Within transition-state theory on rev-vdW-DF2//r2SCAN+rVV10, the reaction CF3COOH → O2CCF3* + H* (opening one of the surface's Si-O bonds) on amorphous SiO2 with 4.1 OH per nm² (1.45 nm² cell, gas at 10 Pa) (remark: this method missed its lab check on sticking probabilities; a lower path may exist; one patch of a glass that a learned potential made; the slab has a lower form; with estimated vibrations) is found to have a log10 k_fwd (k_fwd in s⁻¹, adsorbed reactant) at 250 °C of -1.9.
Within transition-state theory on rev-vdW-DF2//r2SCAN+rVV10, the reaction O-H* + HfCl4 → O-HfCl3* + HCl at a full inhibitor layer of butylphosphonic acid (bound by BuPO3H2 + OH* → PC4H10O3* + H2O; 5.4 per nm²), less one molecule per cell, on amorphous Al2O3 with 7.2 OH/nm² (1.11 nm² cell, gas at 10 Pa) (remark: not checked against measurements; from a constrained structure, not a true saddle; one patch of a glass that a learned potential made; the products lie above the transition state; the reference layer relaxed to a lower form; the slab has a lower form; the top may be a constrained point on the way into the layer; with estimated vibrations) is found to have a log10 k_fwd (k_fwd in s⁻¹, adsorbed reactant) at 250 °C of 7.9.
The reaction N-H* + HfCp2Cl2 → N-Hf(C5H5)Cl2* + CpH (HfCp2Cl2 = dichlorobis(cyclopentadienyl)hafnium) on amorphous Si3N4 with 4.3 NH2 and 4.3 NH per 100 Å² of surface (1.16 nm² cell, gas at 10 Pa) was studied in transition-state theory on ωB97M-V//r2SCAN+rVV10 (remark: r2SCAN+rVV10 missed its lab check on sticking probabilities; a higher saddle may lie on the way; its edge-sharing tetrahedra may be unusually reactive; one patch of a glass that a learned potential made; the adsorbed and transition states count from slightly different forms of the surface; the slab has a lower form; with estimated vibrations), where its log10 k_fwd (k_fwd in s⁻¹, adsorbed reactant) at 250 °C equals -7.5.
Within transition-state theory on rev-vdW-DF2//r2SCAN+rVV10, the reaction Si2Cl6 → Si2Cl5* + Cl* at a full inhibitor layer of (dimethylamino)trimethylsilane (bound by SiMe3(NMe2) → SiC5H14N* + ½ H2; 2.0 per nm²) on bare W(110) (1.48 nm² cell, gas at 10 Pa) (remark: not checked against measurements; from a constrained structure, not a true saddle; the inhibitors move aside, over an unknown barrier; the rate leaves out the wait in a deeper state, so may be far too fast; the top may be a constrained point on the way into the layer; with estimated vibrations) is found to have a log10 k_fwd (k_fwd in s⁻¹, adsorbed reactant) at 400 °C of 2.4.
Within transition-state theory on HSE06-D3(BJ)//r2SCAN+rVV10, the reaction O-H* + Ru(tmm)(CO)3 → O-Ru(CO)3(tmm·H)* (Ru(tmm)(CO)3 = tricarbonyl(trimethylenemethane)ruthenium) at a full inhibitor layer of butanethiol (bound by BuSH + OH* → C4H9S* + H2O; 3.3 per nm²) on amorphous HfO2 with 6.7 OH/nm² (1.19 nm² cell, gas at 10 Pa) (remark: not checked against measurements; from a constrained structure, not a true saddle; one patch of a glass that a learned potential made; the true top may be higher; with estimated vibrations) is found to have a log10 k_fwd (k_fwd in s⁻¹, adsorbed reactant) at 250 °C of -13.3.
Within transition-state theory on optB88-vdW//r2SCAN+rVV10, the reaction [C5H14NSi]* + Ta(NMe2)5 → NMe2* + [C5H14NSi]Ta(NMe2)4* (Ta(NMe2)5 = pentakis(dimethylamido)tantalum) at a full inhibitor layer of (dimethylamino)trimethylsilane (bound by SiMe3(NMe2) → SiC5H14N* + ½ H2; 1.9 per nm²), less one molecule per cell, on bare Ru(0001) (1.57 nm² cell, gas at 10 Pa) (remark: not checked against measurements; from a constrained structure, not a true saddle; with estimated vibrations) is found to have a log10 k_fwd (k_fwd in s⁻¹, adsorbed reactant) at 250 °C of -23.6.